Computed values

crystal, case, functional, remark, shortest bond length Si-Co [Å], longest bond length Si-Co [Å], bond length Si-Si [Å], shortest bond length Si-O (to the adsorbate) [Å], longest bond length Si-O (to the adsorbate) [Å]
"bare CoSi2(111), ending in a Si-Co-Si trilayer", "surface Si atom (bonded to 2 Co and Si, and to 2 O of the adsorbate; 1.3 Å below the adsorbate-free surface's top heavy atom) beside reacted O3 (split into 2 × O (on Si) and O (on Co and Si)), coverage 0.91 per nm²", r2SCAN+rVV10, other products may be lower, 2.20, 2.37, 2.60, 1.76, 1.77